## the reaction hfac* + H2O* → Hhfac* + OH* on Rh(100), Hhfac: hexafluoroacetylacetone (enol), hfac: hexafluoroacetylacetonate
harmonic transition-state theory on optB88-vdW//rev-vdW-DF2 results
remark: the same calculation in rev-vdW-DF2 missed its lab check on barriers
log10 of the backward rate constant in s⁻¹ (300 °C, per site at unit coverages): 10.2

## the reaction O2* → 2 O* on Ru(10-15) precovered with 1.2 dmpd per nm², 1.69 nm² cell, dmpd: 2,4-dimethylpentadienyl
harmonic transition-state theory on rev-vdW-DF2 results
remark: this method missed its lab check on clean surfaces' barriers
log10 of the backward rate constant in s⁻¹ (300 °C, per site at unit coverages): -17.6